Calculated properties

r2SCAN+U, scaled to measurement predicts that BaZn2Si2O7 in Cmcm has an energy of Mn²⁺'s emission from r2SCAN+U of 1.90 eV.
r2SCAN+U, scaled to measurement gives Cd2SbO2(PO4) in Cmc21 (ion: Mn2+) an energy of Mn²⁺'s emission from r2SCAN+U of 1.77 eV.
r2SCAN+U, scaled to measurement gives cesium calcium phosphate (CsCaPO4) in R3 an energy of Mn²⁺'s emission from r2SCAN+U of 2.55 eV.
r2SCAN+U, scaled to measurement gives LiZn2GaO4 in Cmc21 an energy of Mn²⁺'s emission from r2SCAN+U of 2.41 eV.